Computed values

| Compound | System | Functional | Remark | Desorption energy [eV] |
|---|---|---|---|---|
| otherwise clean AlAs(110) surface | reaction C2H5* → C2H5(g) (desorption of a radical) at a surface Al atom, an adjacent As free of adsorbates, cell area 1.36 nm² | HSE06-D3(BJ)//r2SCAN+rVV10 | not checked against measurements | 1.38 |
| otherwise clean InP(110) surface | reaction In(CH3)2* → InCH3* + CH3(g) (desorption of a radical) at a surface P atom, surface supercell of 1.47 nm² | rev-vdW-DF2//r2SCAN+rVV10 | not checked against measurements; includes a rearrangement of the surface | 2.21 |
| otherwise clean InAs(001)-β2(2×4) | reaction CH3* → CH3(g) (desorption of a radical) at a surface In atom at the trench's edge, a neighbouring As bears nothing, 2.96 nm² cell | HSE06-D3(BJ)//r2SCAN+rVV10 | not checked against measurements | 1.38 |